Calculations on a Sn-on-Si substitution neighboring an O vacancy in low quartz (O2Si) (q = 0) with r2SCAN yield a Bader charge of Si (one atom 2.1 Å from the defect's centre) of 2.69 e, a Bader charge of O (mean over 3 atoms 2.3 Å from the defect's centre) of -1.46 e, a Bader charge of O (one atom 2.9 Å from the defect's centre) of -1.61 e, a Bader charge of O (mean over 2 atoms 3.0 Å from the defect's centre) of -1.62 e, a Bader charge of O (one atom 3.3 Å from the defect's centre) of -1.62 e and a Bader charge of Si (one atom 3.4 Å from the defect's centre) of 3.22 e.

Calculations on a Si atom (in ClSi; bonded to Cl, and to 3 Si of the surface) of reacted SiCl2 (split into ClSi (on Si) and Cl (on Si)) on bare Si(100), with buckled dimers (p(2×2)) (coverage 0.85 per nm²) with r²SCAN on r²SCAN+rVV10 geometries (remark: other products may be lower) yield a Bader charge of Si (ground state) of 0.64 e, a Bader charge of Si (with the core hole, counting its charge) of -0.07 e and an adsorbate's gain of Bader electrons with the core hole (which overstates the charge transfer) of 1.38.

Calculations on a P-on-Si substitution neighboring a C vacancy in 4H-CSi (P6_3mc, no. 186) (4H polytype, charge -1, on the C site with 4 Si at 1.89 Å and the Si site with 4 C at 1.89 to 1.90 Å, atom: Si with 3 C at 1.96 to 2.10 Å and 2 Si at 2.51 to 2.53 Å, 1.4 Å from the defect) with r2SCAN (remark: the vacancy's electrons may be shared out unevenly) yield a Bader charge of Si (ground state) of 1.85 e and a change in the Bader charge of Si (from the perfect crystal) of -0.88 e.

Calculations on a surface Si atom (bonded to 3 N, and to Cl of the adsorbate; 0.4 Å above the adsorbate-free surface's top heavy atom) beside reacted AlMe2Cl (split into CH3Al (on N), CH3 (on Si) and Cl (on Si)) on bare β-Si3N4(10-10) (coverage 0.76 per nm²) with r²SCAN on r²SCAN+rVV10 geometries (remark: other products may be lower) yield a Bader charge of Si (ground state) of 3.05 e and a Bader charge of Si (with the core hole, counting its charge) of 2.89 e.

With r²SCAN on r²SCAN+rVV10 geometries, we obtain for a Si atom (bonded to O and 3 C) of intact adsorbed SiMe3(OMe) on (111)-oriented CoSi2 with a bare surface ending in the atomic planes Si, Co, Si (adsorbed at a surface density of 0.91 × 10¹⁴ per cm²) a Bader charge of Si (ground state) of 2.87 e.

Calculations on a Si atom (in C3H7ClSi; bonded to C and Cl, and to 2 Co of the surface) of reacted Si(nPr)Cl3 (split into C3H7ClSi (on Co) and 2 × Cl (on Co)) on pristine cobalt (0001) substrate (adsorbed at a surface density of 1.19 × 10¹⁴ per cm²) with r²SCAN on r²SCAN+rVV10 geometries (remark: other products may be lower) yield a Bader charge of Si (ground state) of 1.58 e, a Bader charge of Si (with the core hole, counting its charge) of 0.58 e and an adsorbate's gain of Bader electrons with the core hole (which overstates the charge transfer) of 1.46.

With r²SCAN on r²SCAN+rVV10 geometries, we obtain for a surface Si atom (bonded to 3 Ni, and to O and Ru of the adsorbate; 0.2 Å above the adsorbate-free surface's top heavy atom) beside reacted RuO4 (split into O3Ru (on Ni and Si) and O (on Si)) on clean NiSi(010) (Pnma setting, b the shortest axis) (adsorbed at a surface density of 0.89 × 10¹⁴ per cm²) (remark: the thin slab distorts; the surface is metastable, as it has a lower form; other products may be lower) a Bader charge of Si (ground state) of 1.11 e and a Bader charge of Si (with the core hole, counting its charge) of 0.46 e.

Calculations on a surface Si atom (bonded to 3 Ge, and to O of the adsorbate; level with the adsorbate-free surface's top heavy atom) beside reacted butanal (turned into C4H9O (with H from the slab, on Si)) on Si0.5Ge0.5(100)-(2×1), with one H on each dimer atom (coverage 0.82 per nm²) with r²SCAN on r²SCAN+rVV10 geometries (remark: one random arrangement of the alloy; other products may be lower) yield a Bader charge of Si (ground state) of 1.20 e and a Bader charge of Si (with the core hole, counting its charge) of 0.46 e.